Calculated properties

We ran mBEEF on Ba2CaB6O12 (R-3, rhombohedral) and found that its energy of formation is -3.00 eV/atom.
We ran GGA-PBEsol on AlSb (aluminum antimonide) (Cmcm, orthorhombic) and found that its energy of formation is 0.01 eV/atom. In experiments on AlSb (F-43m), the formation enthalpy is -12.034 kcal/mol (298 K).
We ran r²SCAN+SOC on the Y-Ir-Pb compound Y4Ir7Pb6 (Im-3m, cubic) and found that its energy of formation is -0.41 eV/atom.
When VSn2 (I4/mcm) is calculated with SevenNet-l3i5 (machine-learned potential), the energy of formation is -0.04 eV/atom.
When Co3Si2 (cobalt silicide) (P4/mmm, tetragonal) is calculated with SevenNet-0 (machine-learned potential), the energy of formation is -0.40 eV/atom.
We ran r²SCAN+D4 on Rb3Na3Cd6AsP5 (P31m, trigonal) (remark: doubtful: it includes the strain energy of another functional's geometry) and found that its energy of formation is -0.41 eV/atom.
We ran r²SCAN+D3(BJ) on LiBi4Sb3O14 (C2/c, monoclinic) and found that its energy of formation is -1.60 eV/atom.
We ran SCAN+rVV10 on Ta2MoO8 (tantalum molybdenum oxide) (Cmmm, orthorhombic) (remark: doubtful: it includes the strain energy of another functional's geometry) and found that its energy of formation is -2.71 eV/atom.